Calculated properties

## SrBa5O6 (space group #12), native barium interstitial (Ba_i), at the chemical potential limit most favorable to the defect
r²SCAN with HSE06 band edges results
remark: further charges may be stable
E_form (EF at midgap): 0.92 eV

## SnCdSbP (space group #9), vacant cadmium site (Va_Cd)
DFT-HSE06 results
remark: further charges may be stable
transition level (0/2−) above Ev: 0.28 eV
transition level (0/2−) below Ec: 0.31 eV

## PtMnGeO6 (space group #163)
r²SCAN + SOC results
magnetic anisotropy constant K: 1.06 MJ/m³
magnetocrystalline anisotropy energy: 0.58 meV per magnetic atom
anisotropy field: 6.6 T
magnetic hardness parameter κ: 2.88
theoretical maximum energy product: 32 kJ/m³

## CuYCaSeS2 (space group #63)
HSE06 + SOC results
number density of carriers of each sign without doping at 900 K: 3.2e+14 cm⁻³

## wurtzite boron phosphide, vacant boron site (Va_B)
DFT-HSE06 results
remark: further charges may be stable
acceptor level (0/−) above Ev: 0.68 eV
acceptor level (0/−) below Ec: 1.03 eV
double acceptor level (−/2−) above Ev: 1.32 eV
double acceptor level (−/2−) below Ec: 0.39 eV

## Ta2V3Pt (space group P63/mmc)
DFT-r2SCAN results
electric field gradient (EFG) Vzz at platinum nuclei: -7.33 ×10²¹ V/m²
(Vxx − Vyy)/Vzz at the Pt site: 0.00

## UICl3 (space group C2/m)
r²SCAN+rVV10 results
computed E_gap: 0.88 eV

## tetragonal CoSe (space group P4/nmm)
DFT-r2SCAN results
paramagnetic Curie temperature θp: -399 K

## ordered EuI0.5Br1.5 (space group #186)
r²SCAN+U results
paramagnetic Curie temperature θp: 3.9 K

## IrAs3 (space group Im-3), 193Ir Mössbauer spectrum
DFT-r2SCAN results
Ir quadrupole splitting: -0.40 mm/s
electric field gradient (EFG) Vzz at iridium nuclei: -2.56 ×10²¹ V/m²
(Vxx − Vyy)/Vzz at the Ir site: 0.00

## Na (space group Im-3m)
BEEF-vdW results
second-order elastic constant C33: 8.0 GPa

## Zn3AuSr2Ge4 (space group #115)
DFT-r2SCAN results
magnitude of the Au quadrupole coupling constant: 93.0 MHz
highest nuclear quadrupole resonance frequency of gold: 46.5 MHz

## Co4IrGa5 (space group P4/mmm)
DFT-r2SCAN results
electric field gradient (EFG) Vzz at iridium nuclei: 3.77 ×10²¹ V/m²
(Vxx − Vyy)/Vzz at the Ir site: 0.00
magnitude of the Ir quadrupole coupling constant: 74.3 MHz
highest nuclear quadrupole resonance frequency of iridium: 37.2 MHz

## Al3AuSc3Ge2 (space group #189)
DFT-r2SCAN results
electric field gradient (EFG) Vzz at gold nuclei: -7.62 ×10²¹ V/m²
(Vxx − Vyy)/Vzz at the Au site: 0.00

## FeS2O6 (iron(II) dithionate) (space group #2), T = 300 K
r²SCAN+U results
phonon thermal conductivity in the a direction inside one 100 nm grain: 2.6 W/(m K)
lattice thermal conductivity along the b axis within a single 100 nm grain: 1.7 W/(m K)
c-axis lattice thermal conductivity of a single 100 nm grain: 1.7 W/(m K)

## MoCrNiIr (space group Pmmm)
DFT-r2SCAN results
(Vxx − Vyy)/Vzz at the Mo site: 0.06

## C11H9CuIN3O (space group #2)
r²SCAN + SOC results
remark: The undoped crystal's own electrons and holes change the coefficient by 10 μV/K or more up to 10¹⁹ per cm³ at 900 K, and the second set's often at heavier doping and lower temperature too. Those values, of which some even have their sign reversed, hang on the gap, and on giving electrons and holes the same relaxation time. r2SCAN usually makes a gap too narrow. HSE06 gives these bands a gap of 2.62 eV; The holes are so heavy that they may hop rather than move in bands, which the calculation assumes
largest principal value of the undoped σ/τ tensor at 600 K: 3.6e-05 ×10¹⁸ per Ω m s
second-largest eigenvalue of the σ/τ tensor at zero doping and 600 K: 1.3e-05 ×10¹⁸ per Ω m s
electrical conductivity divided by relaxation time (undoped, third-best conducting axis, 600 K): 3.4e-06 ×10¹⁸ per Ω m s

## Ag2BaSiSe3S (space group #1)
r²SCAN+rVV10 results
rms vibrational amplitude of Si in the a direction at 298 K: 0.099 Å
RMS atomic displacement (Si, b axis, 298 K): 0.102 Å
rms thermal displacement of Si atoms parallel to c at 298 K: 0.101 Å
rms vibrational amplitude of Se in the a direction at 298 K: 0.118 Å
RMS atomic displacement (Se, b axis, 298 K): 0.114 Å
rms thermal displacement of Se atoms parallel to c at 298 K: 0.115 Å

## I4/mmm In(110) on P3221 SiO2(01-11)
r²SCAN+rVV10 results
remark: this method failed a lab check: work of separation
separation work: 0.48 J/m²

## IrRhMoNb (space group #47)
DFT-r2SCAN results
highest nuclear quadrupole resonance frequency of molybdenum: 0.232 MHz
electric field gradient (EFG) Vzz at iridium nuclei: -2.25 ×10²¹ V/m²
(Vxx − Vyy)/Vzz at the Ir site: 0.52

## Au2CaF8 (space group #58)
DFT-r2SCAN results
magnitude of the Au quadrupole coupling constant: 258 MHz
highest nuclear quadrupole resonance frequency of gold: 131 MHz

## NpPa2Na3N6 (space group #12)
DFT-r2SCAN results
magnetic moment per atom: 0.00 μB per atom

## Cr3V4 (space group #166)
DFT-r2SCAN results
remark: The state that began with all its spins parallel has lost its moments, and lies 16 meV per spin above this order in r2SCAN, which is far less than parallel spins do in the model. So its spins don't follow the model, and none of these values can be relied on
Néel point: 775 K
total magnon bandwidth W_mag: 688 meV

## AuNiV6 (space group #200)
DFT-r2SCAN results
remark: The state that began with all its spins parallel has moments of quite other sizes, and lies 15 meV per spin above this order in r2SCAN, which is far less than in the model. So its spins don't follow the model, and none of these values can be relied on
paramagnetic Curie temperature θp: 46 K

## Ga2Ba4O7 (space group #14), fluorine-for-oxygen substitution (F_O), 4e position (0.01, 0.66, 0.18), grown under conditions most conducive to this defect
r²SCAN with HSE06 band edges results
E_form (EF at midgap): 0.25 eV

## Li2HfF6 (lithium hexafluorohafnate) (space group #162), native fluorine interstitial (F_i)
r²SCAN with HSE06 band edges results
double donor level (2+/+) above Ev: 0.12 eV

## AlTe (aluminum monotelluride) (space group #194)
r²SCAN + SOC results
remark: The undoped crystal's own electrons and holes change the coefficient by 10 μV/K or more up to 10¹⁸ per cm³ at 900 K, and the second set's often at heavier doping and lower temperature too. Those values hang on the gap, and on giving electrons and holes the same relaxation time. r2SCAN usually makes a gap too narrow. HSE06 gives these bands a gap of 1.38 eV
Seebeck coefficient S of the undoped material at 600 K: -28 uV/K
Seebeck coefficient S of the undoped material at 900 K: -41 uV/K

## Sr2GeSe4 (space group Ama2)
r²SCAN+rVV10 results
rms vibrational amplitude of Sr in the a direction at 298 K: 0.151 Å
RMS atomic displacement (Sr, b axis, 298 K): 0.129 Å
rms thermal displacement of Sr atoms parallel to c at 298 K: 0.135 Å
rms vibrational amplitude of Ge in the a direction at 298 K: 0.101 Å
RMS atomic displacement (Ge, b axis, 298 K): 0.108 Å
rms thermal displacement of Ge atoms parallel to c at 298 K: 0.099 Å

## FeTaHf2 (space group #123)
DFT-r2SCAN results
total magnon bandwidth W_mag: 353 meV

## Mn2Tl3LiCl9 (space group #164)
DFT-r2SCAN results
quadratic spin-wave dispersion coefficient: 150 meV Å²
exchange stiffness coefficient: 1.5 pJ/m

## PtFe3 (space group #63)
r²SCAN + SOC results
orbital moment μL of Pt for b-axis magnetisation: 0.122 μB
m_orb(Pt) for M ∥ c: 0.116 μB

## IrRu3 (space group #194)
DFT-r2SCAN results
magnitude of the Ir quadrupole coupling constant: 38.9 MHz
highest nuclear quadrupole resonance frequency of iridium: 19.4 MHz